crystal & space group & system & method & result \\
\hline
Ba$_{5}$Si$_{3}$ & P4/ncc & (112) face, top layer Ba, then Ba and Ba & r2SCAN meta-GGA & outward shift δz of outer Ba atoms with respect to mid-slab -0.12 Å \\
SmFeSi & P4/nmm & (001) face, top layer Sm, then Si & r2SCAN meta-GGA & outward shift δz of outer Sm atoms with respect to mid-slab -0.09 Å \\
C$_{28}$H$_{28}$Br$_{2}$Cd$_{2}$N$_{4}$O$_{10}$ & P$\bar{1}$ & (101) face, top layer O, then H & r²SCAN+rVV10 & outward shift δz of outer O atoms with respect to mid-slab -0.01 Å \\
MnNiAs & P-62m & (10-10) surface, ending in Mn over As & r2SCAN meta-GGA & outward shift δz of outer Mn atoms with respect to mid-slab -0.17 Å \\
HoPtIn & P$\bar{6}$2m & (10$\bar{1}$0) face, top layer Ho, then Pt & r2SCAN meta-GGA & outward shift δz of outer Ho atoms with respect to mid-slab -0.26 Å \\
ScHf$_{4}$N$_{5}$ & R$\bar{3}$m & (10$\bar{1}$10) face, top layer ScHf$_{4}$N$_{5}$, then ScHf$_{4}$N$_{5}$ & r2SCAN meta-GGA & outward shift δz of outer N atoms with respect to mid-slab 0.05 Å; outward shift δz of outer Hf atoms with respect to mid-slab -0.12 Å; outward shift δz of outer Sc atoms with respect to mid-slab -0.07 Å \\
TeSe & I4/mmm & (110) face, top layer TeSe, then TeSe & r²SCAN+rVV10 & outward shift δz of outer Te atoms with respect to mid-slab 0.08 Å; outward shift δz of outer Se atoms with respect to mid-slab -0.18 Å \\
YAgS2 & Pnma & (100) surface, ending in S over Ag & r2SCAN meta-GGA & outward shift δz of outer S atoms with respect to mid-slab 0.17 Å \\
Ba₂InSe₅Yb (0 1 0) & Cmc2₁ & Se termination above InSe & r²SCAN+rVV10 & outward shift δz of outer Se atoms with respect to mid-slab 0.05 Å \\
LaAg$_{2}$ & Imma & (101) face, top layer 2 Ag, then La & r2SCAN meta-GGA & outward shift δz of outer Ag atoms with respect to mid-slab -0.01 Å \\
IrSn$_{2}$ & Fm$\bar{3}$m & (110) face, top layer IrSn$_{2}$, then IrSn$_{2}$ & r2SCAN meta-GGA & outward shift δz of outer Ir atoms with respect to mid-slab -0.13 Å; outward shift δz of outer Sn atoms with respect to mid-slab 0.02 Å \\
YCrO3 & Pnma & (121) surface, ending in O over 3 O & r²SCAN+U & outward shift δz of outer O atoms with respect to mid-slab -0.19 Å \\
BiMgO(AsO4) & P-1 & (010) surface, ending in O over As & r2SCAN meta-GGA & outward shift δz of outer O atoms with respect to mid-slab -0.37 Å \\
rock-salt MnTe & Fm-3m & (111) surface, ending in half a plane of Mn over Te & r²SCAN+rVV10 & outward shift δz of outer Mn atoms with respect to mid-slab -2.36 Å \\
MnNi$_{3}$Al$_{2}$ & P$\bar{3}$m1 & (10$\bar{1}$0) face, top layer NiAl, then MnNi & r2SCAN meta-GGA & outward shift δz of outer Ni atoms with respect to mid-slab -0.15 Å; outward shift δz of outer Al atoms with respect to mid-slab -0.06 Å \\
AgNbO(SeO$_{3}$)$_{2}$ & Cmcm & (310) face, top layer OSe (out of O$_{2}$Se), then 2 O, a half layer of Ag, Se, 2 O, O (out of O$_{2}$Se) and Nb$_{2}$O$_{2}$ & r²SCAN+rVV10 & outward shift δz of outer Se atoms with respect to mid-slab 0.06 Å; outward shift δz of outer O atoms with respect to mid-slab 0.67 Å \\
PrSbTe & P4/nmm & (001) face, top layer Te, then Pr & r²SCAN+rVV10 & outward shift δz of outer Te atoms with respect to mid-slab 0.06 Å \\
CdIn2GeAs4 & I-42m & (001) surface, ending in half a plane of In over 2 As & r²SCAN+rVV10 & outward shift δz of outer In atoms with respect to mid-slab -1.21 Å \\
Mn$_{3}$Sb$_{4}$(N$_{2}$H$_{4}$)$_{2}$(OH)$_{2}$S$_{8}$ & P$\bar{1}$ & (010) face, top layer Mn, then HS & r²SCAN+rVV10 & outward shift δz of outer Mn atoms with respect to mid-slab -2.06 Å \\
Ba$_{2}$ScGaO$_{5}$ & Imma & (011) face, top layer a half layer of Sc, then O & r2SCAN meta-GGA & outward shift δz of outer Sc atoms with respect to mid-slab -0.40 Å \\
Mg5Zn & P4/mmm & (103) surface, ending in Mg over Mg and MgZn & r2SCAN meta-GGA & outward shift δz of outer Mg atoms with respect to mid-slab 0.04 Å \\
Sr$_{2}$CaO$_{3}$ & P$\bar{3}$m1 & (21$\bar{3}$2) face, top layer Sr$_{2}$CaO$_{3}$, then Sr$_{2}$CaO$_{3}$ & r2SCAN meta-GGA & outward shift δz of outer Sr atoms with respect to mid-slab 0.02 Å; outward shift δz of outer Ca atoms with respect to mid-slab -0.27 Å \\
LaCuSi & P6$_{3}$/mmc & (10$\bar{1}$0) face, top layer a half layer of La, then CuSi & r2SCAN meta-GGA & outward shift δz of outer La atoms with respect to mid-slab -0.10 Å \\
hexagonal Laves phase MoBe$_{2}$ & - & (10$\bar{1}$0) face, top layer a half layer of Be, then 2 Be and Mo$_{2}$Be & r2SCAN meta-GGA & outward shift δz of outer Be atoms with respect to mid-slab -0.17 Å \\